DFT-LDA gives gamma TiAl (ε_[001] = -1%, uniaxial) (remark: without LO-TO splitting) a highest-frequency Γ mode without LO–TO splitting of 322 cm^-1.

PET-OMat-S (machine-learned potential) predicts that ScLaInSn in F$\bar{4}$3m, #216 has a min. optical phonon freq. at Γ (imag. as negative) of 104.2 cm^-1.

HSE gives Ti$_4$CN$_3$ in I4/mmm, #139 (at the lattice parameters of Zr$_4$CN$_3$) a D(E) averaged from about 0.2 eV below to about 0.2 eV above E$_F$ of 0.289 states/eV per atom.

PET-MAD-S 1.6 (machine-learned potential) gives SrMgAl$_4$ in P6/mmm, #191 (ε_[11$\bar{2}$0] = +2%, uniaxial) a min. optical phonon freq. at Γ (imag. as negative) of 103.2 cm^-1.